Relaxed structures from a DFT study of Fe on Zn's site at the perfect screw dislocation in ZnSe (F-43m)

They can include metastable forms and reference structures, such as a clean host or a free molecule. Learned potentials proposed many of the starting structures, and made any amorphous part.

The defect in the dipole's cell (FeSe288Zn287, charge -2, net moment 3.2 μB), relaxed in r2SCAN:
576
Lattice="21.2817 -19.6264 2.0022 20.5827 19.6264 -2.0039 0 0 16.0278" pbc="T T T"
Zn 30.055 10.224 -0.956
Se 13.787 9.343 -0.821
Zn 13.805 6.888 -0.694
Zn 27.733 6.993 -0.715
Se 27.725 9.448 -0.739
Zn 16.104 10.16 -0.659
Se 16.099 12.61 -0.675
Se 20.756 9.393 -0.566
Zn 23.066 10.233 -0.589
Se 23.061 12.689 -0.552
Zn 18.404 13.447 -0.554
Zn 25.374 13.52 -0.631
Se 18.458 6.094 -0.52
Se 25.42 6.171 -0.525
Zn 20.765 6.938 -0.481
Se 18.387 15.897 -0.427
Zn 20.682 16.745 -0.378
Zn 18.489 3.64 -0.327
Zn 25.454 3.72 -0.308
Se 23.155 2.871 -0.25
Se 20.602 19.193 -0.112
Se 20.989 -0.425 0.079
Zn 16.348 0.348 0.064
Zn 23.285 0.429 0.098
Se 14.084 -0.51 0.167
Zn 21.046 -2.873 0.334
Se 27.972 -0.355 0.268
Se 5.66 2.921 0.305
Se 25.711 -3.637 0.433
Zn 35.893 3.576 0.435
Zn 14.105 -2.932 0.541
Zn 30.313 0.384 0.519
Zn 28.036 -2.811 0.551
Zn 7.93 3.799 0.581
Se 33.62 2.708 0.671
Se 7.962 6.227 0.712
Se 30.389 -6.932 0.802
Zn 11.8 -6.174 0.908
Se 11.799 -3.734 0.936
Zn 31.228 6.928 0.91
Zn 32.721 -6.163 1.038
Se 32.724 -3.728 0.983
Se 10.292 9.397 0.951
Se 31.223 9.39 1.012
Zn 10.309 6.943 1.058
Se 9.465 -6.943 1.157
Zn 12.621 10.181 1.153
Se 12.681 2.727 1.322
Se 14.969 6.053 1.344
Se 28.901 6.185 1.264
Zn 26.553 10.269 1.277
Se 26.554 12.725 1.349
Zn 14.928 13.427 1.317
Zn 7.103 -2.856 1.421
Zn 35.021 -2.937 1.402
Zn 28.928 3.731 1.427
Se 17.273 9.348 1.361
Se 24.239 9.437 1.407
Zn 19.583 10.188 1.434
Se 19.578 12.643 1.449
Se 4.773 -3.646 1.53
Zn 14.985 3.585 1.534
Se 21.938 6.139 1.533
Zn 17.28 6.891 1.464
Zn 24.246 6.981 1.472
Zn 21.885 13.484 1.465
Se 21.863 15.939 1.605
Se 19.674 2.833 1.708
Se 26.619 2.898 1.698
Zn 21.971 3.686 1.724
Se 34.974 -0.513 1.75
Se 6.893 -0.377 1.809
Zn 37.242 0.343 1.893
Zn 2.294 0.435 1.9
Zn 19.795 0.39 2.042
Se 17.517 -0.472 2.089
Se 24.453 -0.383 2.134
Zn 12.793 0.29 2.079
Zn 26.766 0.465 2.213
Zn 8.998 0.634 2.239
Se 20.019 -16.796 2.263
Zn 22.306 -15.936 2.254
Zn 4.483 3.745 2.321
Se 22.285 -13.486 2.439
Se 22.218 -3.681 2.357
Zn 17.568 -2.917 2.366
Zn 24.526 -2.829 2.406
Se 37.122 2.777 2.38
Zn 17.622 -12.738 2.508
Zn 24.584 -12.634 2.501
Zn 19.929 -9.434 2.532
Se 19.93 -6.981 2.511
Zn 22.237 -6.132 2.499
Se 15.275 -3.762 2.536
Se 15.319 -13.579 2.628
Se 17.624 -10.28 2.604
Se 24.586 -10.184 2.559
Se 26.897 -6.897 2.613
Zn 15.281 -6.206 2.635
Se 29.207 -3.628 2.608
Se 9.143 3.008 2.609
Zn 26.897 -9.344 2.685
Se 31.466 -0.374 2.746
Zn 12.969 -9.46 2.809
Zn 29.222 -6.076 2.768
Zn 32.369 3.643 2.783
Se 12.966 -7.008 2.882
Zn 31.538 -2.797 2.901
Se 32.41 6.104 2.867
Zn 10.649 -2.852 2.967
Zn 30.054 10.23 3.049
Se 33.894 -6.999 3.07
Se 11.478 6.091 3.11
Zn 8.301 -6.098 3.198
Se 10.778 -0.452 3.228
Zn 11.526 3.631 3.229
Se 13.787 9.346 3.186
Zn 13.806 6.891 3.314
Zn 27.718 7.015 3.264
Se 27.72 9.466 3.261
Zn 16.105 10.162 3.349
Se 16.099 12.612 3.332
Se 36.2 -3.758 3.412
Se 8.305 -3.632 3.366
Se 30.089 2.9 3.409
Se 20.759 9.391 3.443
Zn 23.069 10.232 3.418
Zn 25.377 13.519 3.378
Se 18.461 6.092 3.49
Se 25.412 6.18 3.474
Zn 20.769 6.936 3.528
Se 23.063 12.688 3.457
Zn 18.405 13.447 3.453
Zn 38.492 -2.918 3.587
Zn 3.584 -2.849 3.567
Se 16.194 2.782 3.592
Se 18.388 15.897 3.579
Zn 20.683 16.745 3.629
Se 23.136 2.876 3.749
Zn 18.491 3.638 3.682
Zn 25.436 3.726 3.668
Zn 33.647 0.325 3.754
Se 38.436 -0.475 3.864
Se 3.464 -0.396 3.87
Zn 40.71 0.388 3.918
Zn 5.721 0.499 3.863
Se 20.603 19.193 3.891
Se 20.945 -0.433 4.074
Zn 16.351 0.347 4.073
Zn 23.224 0.433 4.064
Se 23.484 -16.751 4.237
Se 14.086 -0.509 4.175
Zn 18.827 -15.992 4.299
Zn 21.035 -2.88 4.337
Se 27.931 -0.311 4.272
Se 5.661 2.921 4.312
Se 18.737 -3.729 4.381
Se 25.707 -3.633 4.439
Zn 35.901 3.58 4.432
Se 18.806 -13.537 4.489
Se 25.761 -13.439 4.506
Zn 21.106 -12.686 4.454
Se 21.105 -10.233 4.532
Se 23.412 -6.932 4.514
Zn 18.755 -6.179 4.512
Zn 14.106 -2.931 4.548
Zn 28.02 -2.749 4.544
Zn 16.452 -9.469 4.622
Zn 23.412 -9.383 4.556
Se 16.451 -7.018 4.629
Zn 25.724 -6.082 4.592
Fe 30.187 0.634 4.581
Se 33.608 2.728 4.64
Zn 7.931 3.8 4.588
Zn 14.15 -12.743 4.662
Zn 28.064 -12.598 4.698
Se 28.071 -10.155 4.708
Se 7.963 6.228 4.719
Se 14.139 -10.284 4.785
Se 30.394 -6.93 4.805
Zn 30.405 -9.38 4.921
Zn 11.801 -6.171 4.915
Se 11.799 -3.732 4.943
Zn 31.229 6.937 4.911
Zn 32.721 -6.131 5.027
Se 32.709 -3.691 4.952
Se 10.293 9.4 4.958
Se 31.224 9.398 5.019
Zn 10.31 6.946 5.065
Se 9.465 -6.938 5.165
Zn 12.619 10.194 5.155
Se 12.683 2.728 5.33
Zn 28.876 3.806 5.343
Se 28.883 6.241 5.254
Zn 26.556 10.266 5.29
Zn 14.923 13.439 5.317
Zn 7.104 -2.855 5.428
Zn 35.013 -2.903 5.393
Se 14.97 6.053 5.351
Se 17.275 9.348 5.368
Se 24.241 9.437 5.417
Zn 19.585 10.188 5.442
Se 26.555 12.723 5.359
Se 4.775 -3.646 5.538
Zn 14.987 3.585 5.543
Se 21.942 6.137 5.544
Zn 17.283 6.891 5.472
Zn 24.25 6.981 5.479
Se 19.579 12.643 5.456
Zn 21.886 13.483 5.473
Se 21.864 15.938 5.612
Se 34.969 -0.48 5.713
Se 19.676 2.831 5.72
Se 26.591 2.914 5.684
Zn 21.973 3.684 5.735
Se 6.895 -0.377 5.816
Zn 37.242 0.346 5.881
Zn 2.295 0.434 5.906
Se 17.517 -0.472 6.102
Se 24.324 -0.406 6.121
Zn 12.796 0.291 6.087
Zn 19.797 0.39 6.06
Zn 26.579 0.455 6.097
Zn 9.001 0.634 6.245
Se 20.018 -16.797 6.272
Zn 22.305 -15.937 6.262
Zn 4.484 3.745 6.328
Se 22.285 -13.487 6.447
Se 22.201 -3.692 6.364
Zn 17.568 -2.917 6.376
Zn 24.508 -2.848 6.405
Se 37.113 2.78 6.385
Zn 17.62 -12.739 6.514
Zn 24.585 -12.633 6.508
Zn 19.927 -9.439 6.539
Se 19.924 -6.986 6.518
Zn 22.229 -6.141 6.504
Se 15.274 -3.761 6.544
Se 15.315 -13.577 6.633
Se 17.621 -10.282 6.61
Se 24.587 -10.184 6.566
Se 26.9 -6.894 6.618
Zn 15.281 -6.205 6.643
Se 29.219 -3.624 6.593
Se 9.145 3.009 6.615
Zn 26.899 -9.342 6.69
Se 31.681 -0.411 6.659
Zn 32.417 3.617 6.732
Zn 12.97 -9.456 6.815
Zn 29.228 -6.078 6.769
Se 12.966 -7.005 6.889
Zn 31.544 -2.824 6.922
Se 32.402 6.086 6.866
Zn 10.651 -2.852 6.975
Se 33.888 -6.983 7.065
Se 11.478 6.092 7.116
Zn 30.056 10.229 7.06
Zn 8.302 -6.097 7.207
Se 10.781 -0.451 7.235
Zn 29.663 0.661 7.168
Zn 11.527 3.632 7.235
Se 13.786 9.35 7.187
Se 30.047 3.036 7.348
Zn 13.806 6.895 7.318
Zn 27.723 7.01 7.292
Se 27.723 9.461 7.278
Se 16.096 12.617 7.333
Se 36.194 -3.745 7.402
Se 8.306 -3.632 7.375
Zn 16.103 10.166 7.352
Zn 23.07 10.231 7.429
Zn 25.377 13.517 7.388
Se 18.463 6.093 7.498
Se 25.415 6.183 7.488
Zn 20.771 6.936 7.537
Se 20.759 9.391 7.451
Se 23.063 12.688 7.466
Zn 18.403 13.45 7.457
Zn 3.585 -2.85 7.575
Zn 38.489 -2.912 7.589
Se 16.197 2.782 7.602
Se 18.385 15.901 7.582
Zn 20.682 16.746 7.634
Zn 18.494 3.638 7.694
Zn 25.436 3.733 7.666
Zn 33.721 0.344 7.826
Se 23.143 2.876 7.765
Se 38.437 -0.468 7.858
Se 3.465 -0.397 7.876
Zn 40.712 0.39 7.92
Zn 5.722 0.498 7.869
Se 20.603 19.195 7.895
Se 20.946 -0.432 8.1
Zn 16.355 0.347 8.087
Zn 23.225 0.436 8.113
Se 23.485 -16.751 8.244
Se 14.089 -0.509 8.185
Se 27.77 -0.387 8.164
Zn 18.821 -15.991 8.307
Zn 21.035 -2.88 8.349
Se 5.661 2.921 8.319
Se 18.737 -3.73 8.391
Se 25.699 -3.647 8.442
Zn 35.895 3.583 8.442
Se 18.805 -13.536 8.496
Se 25.761 -13.438 8.513
Zn 21.105 -12.687 8.461
Se 21.104 -10.235 8.539
Se 23.408 -6.937 8.52
Zn 18.754 -6.18 8.52
Zn 28.031 -2.83 8.541
Zn 16.45 -9.472 8.629
Zn 23.41 -9.387 8.563
Se 16.45 -7.02 8.636
Zn 25.72 -6.096 8.599
Zn 14.107 -2.931 8.557
Se 33.592 2.74 8.646
Zn 7.932 3.799 8.595
Zn 14.142 -12.747 8.668
Zn 28.064 -12.597 8.704
Se 28.071 -10.155 8.714
Se 7.963 6.227 8.726
Se 14.136 -10.288 8.791
Se 30.395 -6.928 8.81
Zn 30.405 -9.379 8.927
Zn 11.802 -6.172 8.923
Zn 31.239 6.923 8.924
Zn 32.724 -6.133 9.036
Se 11.8 -3.732 8.951
Se 32.713 -3.695 8.975
Se 10.292 9.399 8.965
Se 31.226 9.385 9.026
Zn 10.31 6.946 9.072
Se 9.466 -6.939 9.174
Zn 12.62 10.189 9.16
Se 12.682 2.728 9.336
Se 28.898 6.205 9.277
Zn 26.559 10.261 9.306
Zn 14.924 13.434 9.324
Zn 7.103 -2.856 9.437
Zn 35.022 -2.907 9.395
Zn 28.881 3.762 9.419
Se 14.969 6.055 9.356
Se 17.272 9.351 9.372
Se 24.243 9.435 9.428
Zn 19.582 10.19 9.447
Se 26.556 12.719 9.369
Se 4.774 -3.648 9.547
Zn 14.986 3.587 9.549
Zn 17.28 6.894 9.477
Zn 24.253 6.979 9.497
Se 19.575 12.645 9.461
Zn 21.883 13.485 9.479
Se 21.945 6.138 9.555
Se 21.86 15.94 9.619
Se 35.01 -0.49 9.748
Se 19.684 2.833 9.732
Se 26.6 2.917 9.698
Se 6.893 -0.378 9.824
Zn 21.982 3.686 9.753
Zn 2.296 0.434 9.911
Zn 37.27 0.353 9.888
Se 17.524 -0.47 10.116
Se 24.409 -0.391 10.139
Zn 12.795 0.291 10.094
Zn 19.804 0.391 10.085
Zn 26.682 0.497 10.148
Se 20.016 -16.796 10.277
Zn 22.304 -15.936 10.269
Zn 8.998 0.633 10.255
Zn 4.484 3.744 10.335
Se 22.215 -3.683 10.372
Zn 17.57 -2.917 10.386
Zn 24.524 -2.841 10.416
Se 37.113 2.783 10.392
Se 22.285 -13.486 10.454
Zn 17.619 -12.737 10.521
Zn 24.585 -12.633 10.515
Zn 19.928 -9.435 10.546
Se 19.928 -6.982 10.525
Zn 22.234 -6.135 10.512
Se 15.312 -13.575 10.639
Se 17.622 -10.28 10.617
Se 24.588 -10.184 10.574
Se 26.902 -6.895 10.626
Se 15.276 -3.762 10.553
Se 29.236 -3.623 10.606
Se 9.143 3.007 10.623
Zn 26.9 -9.343 10.698
Zn 15.281 -6.207 10.651
Se 31.737 -0.457 10.75
Zn 12.97 -9.46 10.823
Zn 29.231 -6.078 10.777
Zn 32.44 3.61 10.783
Se 12.966 -7.009 10.897
Se 32.408 6.078 10.883
Zn 10.65 -2.853 10.983
Zn 31.584 -2.844 10.984
Se 33.89 -6.99 11.074
Se 11.476 6.091 11.123
Zn 30.058 10.22 11.068
Zn 8.302 -6.1 11.216
Se 10.78 -0.452 11.242
Zn 11.525 3.631 11.241
Se 13.785 9.348 11.194
Zn 13.804 6.893 11.324
Zn 27.739 6.986 11.317
Se 27.728 9.442 11.288
Se 16.095 12.615 11.342
Se 36.2 -3.75 11.409
Se 8.306 -3.634 11.383
Se 30.08 2.993 11.413
Zn 16.101 10.165 11.359
Zn 23.067 10.232 11.435
Zn 25.375 13.518 11.393
Se 18.461 6.095 11.503
Se 25.424 6.174 11.501
Zn 20.768 6.938 11.544
Se 20.757 9.393 11.456
Se 23.061 12.688 11.471
Zn 18.401 13.45 11.465
Zn 38.492 -2.912 11.596
Zn 3.582 -2.85 11.582
Se 16.196 2.783 11.607
Se 18.383 15.901 11.592
Zn 20.679 16.747 11.642
Zn 18.492 3.641 11.699
Zn 25.457 3.725 11.709
Zn 29.968 0.613 11.777
Se 23.161 2.872 11.778
Se 38.449 -0.468 11.87
Se 3.46 -0.397 11.885
Zn 33.73 0.308 11.876
Zn 40.721 0.393 11.928
Zn 5.718 0.498 11.877
Se 20.598 19.195 11.909
Se 20.988 -0.425 12.11
Zn 16.352 0.348 12.095
Zn 23.284 0.43 12.136
Se 23.485 -16.751 12.25
Se 14.088 -0.509 12.192
Se 27.849 -0.374 12.207
Zn 18.82 -15.987 12.313
Se 5.66 2.92 12.325
Se 18.746 -3.725 12.398
Zn 21.045 -2.874 12.358
Se 18.804 -13.533 12.503
Se 25.761 -13.439 12.52
Zn 21.105 -12.685 12.468
Se 21.105 -10.231 12.546
Se 23.412 -6.931 12.527
Zn 18.758 -6.176 12.528
Se 25.712 -3.638 12.452
Zn 35.892 3.576 12.458
Zn 16.451 -9.47 12.637
Zn 23.412 -9.383 12.57
Se 16.453 -7.018 12.644
Zn 25.725 -6.09 12.607
Zn 14.107 -2.932 12.565
Zn 28.049 -2.843 12.566
Zn 7.93 3.798 12.602
Zn 14.146 -12.749 12.68
Zn 28.064 -12.599 12.711
Se 28.07 -10.157 12.722
Se 33.604 2.72 12.688
Se 7.962 6.226 12.733
Se 14.138 -10.289 12.799
Se 30.393 -6.933 12.821
Zn 30.403 -9.383 12.935
Zn 11.801 -6.175 12.931
Zn 31.239 6.917 12.942
Se 11.8 -3.735 12.958
Se 32.734 -3.735 13.012
Se 10.291 9.396 12.973
Se 31.226 9.38 13.035
Zn 32.729 -6.167 13.058
Zn 10.309 6.943 13.079
Se 9.466 -6.946 13.18
Zn 12.621 10.177 13.173
Se 12.68 2.727 13.342
Se 28.911 6.171 13.302
Zn 26.558 10.26 13.306
Zn 14.927 13.425 13.338
Zn 7.102 -2.857 13.443
Zn 35.034 -2.933 13.412
Se 14.967 6.054 13.362
Se 17.271 9.35 13.379
Se 24.241 9.433 13.431
Se 26.555 12.718 13.372
Zn 28.936 3.72 13.524
Zn 17.278 6.894 13.483
Zn 24.251 6.978 13.503
Zn 19.58 10.19 13.454
Se 19.575 12.645 13.468
Zn 21.883 13.485 13.485
Se 4.773 -3.648 13.552
Zn 14.983 3.587 13.554
Se 21.943 6.137 13.558
Se 21.86 15.94 13.625
Se 19.683 2.833 13.734
Se 26.63 2.905 13.727
Se 35.037 -0.514 13.767
Se 6.891 -0.379 13.83
Zn 21.982 3.685 13.755
Zn 2.292 0.434 13.921
Zn 37.288 0.355 13.902
Se 17.53 -0.469 14.118
Zn 12.791 0.29 14.1
Zn 19.812 0.391 14.082
Se 24.484 -0.379 14.166
Zn 26.794 0.491 14.238
Se 20.019 -16.793 14.282
Zn 22.306 -15.934 14.274
Zn 8.995 0.633 14.261
Zn 4.483 3.744 14.341
Se 22.226 -3.677 14.378
Zn 17.572 -2.915 14.391
Zn 24.535 -2.83 14.429
Se 37.123 2.782 14.402
Se 22.286 -13.484 14.46
Zn 17.619 -12.737 14.529
Zn 24.585 -12.632 14.522
Se 19.932 -6.979 14.532
Zn 22.239 -6.129 14.519
Se 15.315 -13.579 14.649
Se 17.623 -10.28 14.625
Se 24.588 -10.182 14.58
Zn 19.929 -9.433 14.553
Se 26.904 -6.893 14.633
Se 15.278 -3.762 14.559
Se 29.24 -3.619 14.627
Se 9.142 3.007 14.63
Zn 26.9 -9.341 14.705
Zn 15.282 -6.207 14.658
Zn 12.97 -9.463 14.832
Zn 29.231 -6.07 14.786
Se 31.658 -0.421 14.782
Zn 32.378 3.599 14.845
Se 12.967 -7.011 14.904
Se 32.406 6.071 14.897
Zn 10.648 -2.854 14.988
Zn 31.6 -2.815 14.974
Se 33.893 -7.004 15.095
Se 11.476 6.089 15.131
Zn 8.3 -6.101 15.22
Se 10.776 -0.453 15.248
Zn 11.525 3.63 15.249
Se 36.2 -3.76 15.433
Se 8.305 -3.635 15.388
Se 30.104 2.823 15.482
Zn 38.491 -2.916 15.609
Zn 3.582 -2.849 15.588
Se 16.192 2.783 15.611
Zn 33.733 0.277 15.817
Se 38.435 -0.473 15.895
Se 3.461 -0.396 15.891
Zn 40.709 0.389 15.944
Zn 5.718 0.499 15.884
Se 23.484 -16.751 16.256
Zn 18.827 -15.986 16.319
Se 18.746 -3.726 16.403
Se 18.808 -13.533 16.51
Se 25.76 -13.439 16.526
Zn 21.108 -12.684 16.474
Se 23.413 -6.931 16.534
Zn 18.758 -6.177 16.534
Se 21.106 -10.231 16.552
Zn 16.45 -9.472 16.644
Zn 23.412 -9.382 16.577
Zn 25.726 -6.087 16.613
Zn 14.143 -12.756 16.689
Zn 28.063 -12.599 16.718
Se 28.069 -10.157 16.729
Se 16.453 -7.019 16.65
Se 14.137 -10.294 16.807
Zn 30.402 -9.383 16.942
